Computed values

[PBEsol] Ca2Li2SeTeF2 [P4mm]: formation energy = -2.34 eV per atom
[r2SCAN] La2IrTe [R-3m]: volume = 30.3 Å³ per atom
[r2SCAN] Ag3VS2Se2 [Cmm2]: density = 4.442 g/cm³, mean distance to the nearest neighbour = 2.365 Å, lattice constant a = 8.316 Å, lattice constant b = 8.840 Å, lattice constant c = 6.067 Å, mean distance from the Ag site to its 4 nearest neighbours = 2.541 Å
[LDA] hexagonal FeGe [P6/mmm]: magnetic moment = 0.58 μB per atom; vs experimental value: FeGe (B20, P213): saturation moment per atom 0.5 μB (bulk, field-saturated helimagnet)
[HSE12s] Li6AsBi [P-6m2]: volume = 18.2 Å³ per atom
[Stillinger-Weber (force field)] ordered HgS0.8Se0.2 [Cm]: volume = 25.7 Å³ per atom
[LDA] InAlBAs3 [P3m1]: density of states within about 0.2 eV of the Fermi level = 0.049 states/eV per atom, shear modulus (Hill average) = 39.11 GPa, Young's modulus (Hill average) = 100.2 GPa, elastic constant C11 = 118.6 GPa, elastic constant C12 = 46.87 GPa, elastic constant C13 = 44.47 GPa
[DD-RSH-CAM] BaSrZnF6 [Imm2]: calculated smallest direct gap = 11.02 eV